## PF₃ on Si-terminated PtSi(011) (cell axes b < a < c) pre-covered with 12.7 Pt/nm², simulation cell of 1.58 nm² in the surface plane
r²SCAN+rVV10//rev-vdW-DF2 results
remark: the same calculation in rev-vdW-DF2 missed its lab check on clean surfaces; the surface itself rearranges; the layer rearranges into a lower form than its reference; an adsorbed state may be short-lived; the layer has a lower arrangement that the search missed; the layer is metastable
energy of adsorption (negative = exothermic): -2.03 eV

## hydroxylated bixbyite In₂O₃(111) (3.4 bridging OH per nm²) with adsorbed MoF₆, adsorbed without dissociation, 0.56/nm²
r²SCAN+rVV10 results
remark: not checked against measurements; at best metastable, as a reacted form is lower in r2SCAN+rVV10; a bond of the surface opens
adsorption energy, defined as E(adsorbate/surface) − E(surface) − E(free adsorbate): -2.20 eV

## HF adsorbed on Si-terminated TaSi₂(10-12) precovered with 15.7 F per nm², simulation cell of 1.53 nm² in the surface plane
optB88-vdW//rev-vdW-DF2 results
remark: the same calculation in rev-vdW-DF2 missed its lab check on clean surfaces; the surface itself rearranges; the layer rearranges into a lower form than its reference; the layer has a lower arrangement that the search missed; the search may have missed a lower arrangement of the layer; may include a further rebuilding of the surface
energy of adsorption (negative = exothermic): -0.29 eV
weakening of adsorption relative to the clean surface (positive if weaker): -0.05 eV

## SiHCl3 adsorbed on Si-terminated tetragonal MoSi2(112) precovered with 14.5 F per nm², 1.24 nm² cell
rev-vdW-DF2 results
remark: this method missed its lab check on clean surfaces; the surface itself rearranges; the layer has a lower arrangement that the search missed; may include a further rebuilding of the surface
energy of adsorption (negative = exothermic): -0.40 eV
weakening of adsorption relative to the clean surface (positive if weaker): 0.00 eV

## Sn(NMe2)4 adsorbed on bare wurtzite ZnO(10-10), coverage 0.75 per nm², intact
r²SCAN+rVV10 results
remark: not checked against measurements
adsorption energy, defined as E(adsorbate/surface) − E(surface) − E(free adsorbate): -3.60 eV

## Al(C₂H₅)₃ adsorbed on the Al/Sc-terminated (111) surface of Al₃Sc at an acetylacetonate precoverage of 2.5 nm⁻², 2.03 nm² cell, acac: acetylacetonate
rev-vdW-DF2 results
remark: this method missed its lab check on clean surfaces
energy of adsorption (negative = exothermic): -1.24 eV

## EtSH adsorbed on β-Si3N4(0001) with 6.0 Cl and 6.0 NH per nm², adsorbed without dissociation, 0.67/nm²
HSE06-D3//r²SCAN+rVV10 results
remark: not checked against measurements
adsorption energy, defined as E(adsorbate/surface) − E(surface) − E(free adsorbate): -0.33 eV

## NiCl₂ on Ni-terminated δ-Ni₂Si(100) (b < a < c setting) with 11.5 H nm⁻² preadsorbed, simulation cell of 1.05 nm² in the surface plane
optB88-vdW//rev-vdW-DF2 results
remark: the same calculation in rev-vdW-DF2 missed its lab check on clean surfaces
energy of adsorption (negative = exothermic): -2.55 eV
weakening of adsorption relative to the clean surface (positive if weaker): 1.23 eV

## AlH(CH₃)₂ adsorbed on Al-terminated γ-TiAl(110) precovered with 8.8 Cl per nm², simulation cell of 1.37 nm² in the surface plane
optB88-vdW//rev-vdW-DF2 results
remark: the same calculation in rev-vdW-DF2 missed its lab check on clean surfaces; the surface itself rearranges; the layer rearranges into a lower form than its reference; it may split as it lands; the layer has a lower arrangement that the search missed; the search may have missed a lower arrangement of the layer; may include a further rebuilding of the surface; the layer is metastable
energy of adsorption (negative = exothermic): -1.59 eV

## SiH₃N(CH₃)₂ adsorbate on the Si termination of CoSi₂(111) with an existing CH₂CHCH₂ adlayer (6.3 CH₂CHCH₂ nm⁻²), simulation cell of 1.12 nm² in the surface plane
r²SCAN+rVV10//rev-vdW-DF2 results
remark: the same calculation in rev-vdW-DF2 missed its lab check on clean surfaces; the surface itself rearranges; the search may have missed a lower arrangement of the layer
energy of adsorption (negative = exothermic): -0.40 eV

## Ru(C6H6)(chd) adsorbed on Al-terminated RuAl(100) precovered with 22.3 Ru per nm², 1.61 nm² cell, chd: 1,3-cyclohexadiene
rev-vdW-DF2 results
remark: this method missed its lab check on clean surfaces; the surface itself rearranges; an adsorbate's ring lies on the surface, and has nearly left its metal; it may split as it lands; the search may have missed a lower arrangement of the layer
energy of adsorption (negative = exothermic): -6.86 eV

## Si₂H₆ adsorbed on (100)-oriented, Co/Si-terminated CoSi after prior adsorption of 4.3 PF₃ per nm², simulation cell of 1.17 nm² in the surface plane
r²SCAN+rVV10//rev-vdW-DF2 results
remark: the same calculation in rev-vdW-DF2 missed its lab check on clean surfaces; the slab's lower magnetic state isn't used
energy of adsorption (negative = exothermic): -1.30 eV

## WF₆/AlN(10-10) with Al–F capping on every top Al and N–H capping on every top N, adsorbed without dissociation, 1.08/nm²
HSE06-D3//r²SCAN+rVV10 results
remark: not checked against measurements
adsorption energy, defined as E(adsorbate/surface) − E(surface) − E(free adsorbate): -0.51 eV

## CH₃F(ads) on Ir(100)
rev-vdW-DF2 results
remark: this method missed its lab check
energy of adsorption (negative = exothermic): -0.23 eV
reaction energy to form it from the gases CH₄, HF and H₂: 0.88 eV

## SiH₃Cl adsorbate on a tetragonal WSi₂(112) slab with Si termination and a pre-existing Si adlayer of 14.5 atoms/nm², simulation cell of 1.24 nm² in the surface plane
rev-vdW-DF2 results
remark: this method missed its lab check on clean surfaces; the surface itself rearranges; the layer rearranges into a lower form than its reference; an adsorbed state may be short-lived; the search may have missed a lower arrangement of the layer
energy of adsorption (negative = exothermic): -0.57 eV
weakening of adsorption relative to the clean surface (positive if weaker): -0.23 eV

## I* on Si-terminated Mo₃Si(110) pre-covered with 6.7 I nm⁻², simulation cell of 1.35 nm² in the surface plane
rev-vdW-DF2 results
remark: this method missed its lab check on clean surfaces
energy of adsorption (negative = exothermic): -1.56 eV
weakening of adsorption relative to the clean surface (positive if weaker): 1.00 eV

## MoF₅ on Al-precovered Mo(110) (14.3 Al/nm²), simulation cell of 1.12 nm² in the surface plane
r²SCAN+rVV10//rev-vdW-DF2 results
remark: the same calculation in rev-vdW-DF2 missed its lab check on clean surfaces; an adsorbed state may be short-lived; it may split as it lands
energy of adsorption (negative = exothermic): -4.24 eV
weakening of adsorption relative to the clean surface (positive if weaker): 0.28 eV

## CO adsorbed on (110)-oriented, Al/Co-terminated CoAl after prior adsorption of 6.6 Al(CH₃) per nm², simulation cell of 0.91 nm² in the surface plane
r²SCAN+rVV10//rev-vdW-DF2 results
remark: the same calculation in rev-vdW-DF2 missed its lab check on clean surfaces; the slab's lower magnetic state isn't used
energy of adsorption (negative = exothermic): -2.12 eV
weakening of adsorption relative to the clean surface (positive if weaker): 0.41 eV

## CH3COOH adsorbed on bare Nb(110), adsorbed without dissociation, 0.81/nm²
r²SCAN+rVV10 in VASP results
remark: this method missed its lab check; at best metastable, as a reacted form is lower in r2SCAN+rVV10
adsorption energy, defined as E(adsorbate/surface) − E(surface) − E(free adsorbate): -2.55 eV

## TaCl₅ on OH/H-terminated Ge(100)-(2×1), one of each per dimer, with the OH groups all on one side of the dimer row, adsorbed without dissociation, 0.78/nm²
HSE06-D3//r²SCAN+rVV10 results
remark: not checked against measurements; a bond of the surface opens
adsorption energy, defined as E(adsorbate/surface) − E(surface) − E(free adsorbate): -2.12 eV

## Ni(iPr-dad)2 adsorbed on Al/Ni-terminated NiAl(110) precovered with 0.6 iPr-dad per nm², 1.64 nm² cell, iPr-dad: 1,4-diisopropyl-1,4-diazabutadiene
r²SCAN+rVV10//rev-vdW-DF2 results
remark: the same calculation in rev-vdW-DF2 missed its lab check on clean surfaces
energy of adsorption (negative = exothermic): -1.24 eV
weakening of adsorption relative to the clean surface (positive if weaker): -0.01 eV

## O₂ on the methylcyclopentadienyl-modified Rh(111) slab (initial MeCp surface density 1.9 per nm²), simulation cell of 1.57 nm² in the surface plane
optB88-vdW//rev-vdW-DF2 results
remark: the same calculation in rev-vdW-DF2 missed its lab check on clean surfaces
energy of adsorption (negative = exothermic): -1.96 eV

## Cl adatom on Ni/Si-terminated NiSi(111) with 3.5 N(CH₃)₂ per nm² preadsorbed, simulation cell of 1.16 nm² in the surface plane
r²SCAN+rVV10//rev-vdW-DF2 results
remark: the same calculation in rev-vdW-DF2 missed its lab check on clean surfaces
energy of adsorption (negative = exothermic): -3.61 eV
weakening of adsorption relative to the clean surface (positive if weaker): 0.37 eV

## N₂H₄/Ru(0001) precovered with cod at a density of 1.3 nm⁻², 1.59 nm² cell, cod: 1,5-cyclooctadiene
optB88-vdW//rev-vdW-DF2 results
remark: the same calculation in rev-vdW-DF2 missed its lab check on clean surfaces
energy of adsorption (negative = exothermic): -1.21 eV